tetragonal Au4Ag4Ge (#139) / DFT (PBEsol) / heat of formation: -0.01 eV atom⁻¹
orthorhombic PbSnSe2 (#38) / TPSS (remark: doubtful: it includes the strain energy of another functional's geometry) / heat of formation: -0.53 eV atom⁻¹
tetragonal In4SnSb2Se (#121) / DFT-LDA (remark: doubtful: it includes the strain energy of another functional's geometry) / heat of formation: -0.12 eV atom⁻¹
rhombohedral CaInBr3 (#160) / PET-OMAD-S (machine-learned potential) / heat of formation: -1.54 eV atom⁻¹
trigonal Sc9Al3N2 (#164) / mBEEF (remark: doubtful: it includes the strain energy of another functional's geometry) / heat of formation: -0.86 eV atom⁻¹
tetragonal Y2CoNi (#123) / DFT (PBEsol) / heat of formation: -0.23 eV atom⁻¹
tetragonal Ca2LiPt4Ge3 (#115) / DFT (PBEsol) / heat of formation: -0.81 eV atom⁻¹
orthorhombic Zr2ZnN (#63) / MACE-MPA-0 (machine-learned potential) / heat of formation: -1.05 eV atom⁻¹
orthorhombic RuCo2NiPtAl5 (#38) / r2SCAN meta-GGA / heat of formation: -0.69 eV atom⁻¹
orthorhombic RuCo2PdNi4 (#47) / OFR2 (remark: doubtful: it includes the strain energy of another functional's geometry) / heat of formation: 0.10 eV atom⁻¹
hexagonal Sc6PtTe2 (#189) / HSE06 hybrid DFT (remark: doubtful: it includes the strain energy of another functional's geometry) / heat of formation: -0.99 eV atom⁻¹
SrLi2Pt (Cmcm) / DFT-LDA / heat of formation: -0.46 eV atom⁻¹